Computed values

Within PBEsol, quasi-harmonic to first order, NiSi2P3 (Cm) is found to have a direction-averaged linear CTE at room temperature from PBEsol of 2.7 ppm/°C, a mean linear CTE (300–1000 K, PBEsol) of 4.0 ppm/°C, a thermodynamic Gruneisen parameter γth from PBEsol at room temperature of 0.45 and an isochoric thermal pressure coefficient at room temperature calculated with the PBEsol functional of 0.92 MPa/K.

Within PBEsol, quasi-harmonic to first order, Y2PaNH4 (R3m) is found to have a direction-averaged linear CTE at room temperature from PBEsol of 6.8 ppm/°C, a mean linear CTE (300–1000 K, PBEsol) of 10.2 ppm/°C and a thermodynamic Gruneisen parameter γth from PBEsol at room temperature of 1.21.

cubic Laves phase LaNi2 was studied in PBEsol, quasi-harmonic to first order, where its direction-averaged linear CTE at room temperature from PBEsol equals 14.3 ppm/°C, its mean linear CTE (300–1000 K, PBEsol) equals 14.7 ppm/°C, its thermodynamic Gruneisen parameter γth from PBEsol at room temperature equals 1.93 and its isochoric thermal pressure coefficient at room temperature calculated with the PBEsol functional equals 4.94 MPa/K.

Within PBEsol, quasi-harmonic to first order, NdOsRhB2 (Fdd2) is found to have a direction-averaged linear CTE at room temperature from PBEsol of 5.3 ppm/°C, a mean linear CTE (300–1000 K, PBEsol) of 6.2 ppm/°C, a thermodynamic Gruneisen parameter γth from PBEsol at room temperature of 1.30 and an isochoric thermal pressure coefficient at room temperature calculated with the PBEsol functional of 2.99 MPa/K.

Within PBEsol, quasi-harmonic to first order, BeB2C2 (Pbcm) is found to have a direction-averaged linear CTE at room temperature from PBEsol of 3.8 ppm/°C, a mean linear CTE (300–1000 K, PBEsol) of 6.3 ppm/°C, a thermodynamic Gruneisen parameter γth from PBEsol at room temperature of 0.67 and an isochoric thermal pressure coefficient at room temperature calculated with the PBEsol functional of 1.63 MPa/K.

Within PBEsol, quasi-harmonic to first order, Ni3Si7P10 (Pmm2) is found to have a direction-averaged linear CTE at room temperature from PBEsol of 3.2 ppm/°C, a mean linear CTE (300–1000 K, PBEsol) of 4.4 ppm/°C, a thermodynamic Gruneisen parameter γth from PBEsol at room temperature of 0.52 and an isochoric thermal pressure coefficient at room temperature calculated with the PBEsol functional of 1.04 MPa/K.

Within PBEsol, quasi-harmonic to first order, LaB2C2 (P4/mbm) is found to have a direction-averaged linear CTE at room temperature from PBEsol of 5.2 ppm/°C, a mean linear CTE (300–1000 K, PBEsol) of 6.6 ppm/°C and a thermodynamic Gruneisen parameter γth from PBEsol at room temperature of 1.13.

Within PBEsol, quasi-harmonic to first order, TbRu2P2 (I4/mmm) is found to have a direction-averaged linear CTE at room temperature from PBEsol of 8.4 ppm/°C, a mean linear CTE (300–1000 K, PBEsol) of 9.1 ppm/°C, a thermodynamic Gruneisen parameter γth from PBEsol at room temperature of 1.84 and an isochoric thermal pressure coefficient at room temperature calculated with the PBEsol functional of 4.46 MPa/K.

Ca3Au3PbAs2 (P-62m) was studied in PBEsol, quasi-harmonic to first order, where its direction-averaged linear CTE at room temperature from PBEsol equals 18.8 ppm/°C and its thermodynamic Gruneisen parameter γth from PBEsol at room temperature equals 2.14.

Within PBEsol, quasi-harmonic to first order, ZrMoP (P-62m) is found to have a direction-averaged linear CTE at room temperature from PBEsol of 6.5 ppm/°C, a mean linear CTE (300–1000 K, PBEsol) of 7.1 ppm/°C, a thermodynamic Gruneisen parameter γth from PBEsol at room temperature of 1.72 and an isochoric thermal pressure coefficient at room temperature calculated with the PBEsol functional of 4.10 MPa/K.

Within PBEsol, quasi-harmonic to first order, K2AcClF4 (P4/mmm) is found to have a direction-averaged linear CTE at room temperature from PBEsol of 36.5 ppm/°C and a thermodynamic Gruneisen parameter γth from PBEsol at room temperature of 1.70.

α-ZrSi (Pnma) was studied in PBEsol, quasi-harmonic to first order, where its direction-averaged linear CTE at room temperature from PBEsol equals 7.2 ppm/°C, its mean linear CTE (300–1000 K, PBEsol) equals 7.9 ppm/°C and its thermodynamic Gruneisen parameter γth from PBEsol at room temperature equals 1.53. Experiment gives ZrSi (phase not stated) a linear thermal expansion coefficient of 8.3 10⁻⁶/K.

Within PBEsol, quasi-harmonic to first order, Heusler DyPd2In is found to have a direction-averaged linear CTE at room temperature from PBEsol of 15.6 ppm/°C, a mean linear CTE (300–1000 K, PBEsol) of 15.9 ppm/°C, a thermodynamic Gruneisen parameter γth from PBEsol at room temperature of 2.53 and an isochoric thermal pressure coefficient at room temperature calculated with the PBEsol functional of 5.58 MPa/K.

Yb2AlGe2 (P4/mbm) was studied in PBEsol, quasi-harmonic to first order, where its direction-averaged linear CTE at room temperature from PBEsol equals 15.2 ppm/°C, its mean linear CTE (300–1000 K, PBEsol) equals 15.8 ppm/°C, its thermodynamic Gruneisen parameter γth from PBEsol at room temperature equals 1.59 and its isochoric thermal pressure coefficient at room temperature calculated with the PBEsol functional equals 3.19 MPa/K.

half-Heusler TaRuSb was studied in PBEsol, quasi-harmonic to first order, where its direction-averaged linear CTE at room temperature from PBEsol equals 5.7 ppm/°C, its mean linear CTE (300–1000 K, PBEsol) equals 6.0 ppm/°C and its thermodynamic Gruneisen parameter γth from PBEsol at room temperature equals 1.62.

Li3TbTl4 (Im-3m) was studied in PBEsol, quasi-harmonic to first order, where its direction-averaged linear CTE at room temperature from PBEsol equals 22.3 ppm/°C, its thermodynamic Gruneisen parameter γth from PBEsol at room temperature equals 1.52 and its isochoric thermal pressure coefficient at room temperature calculated with the PBEsol functional equals 2.69 MPa/K.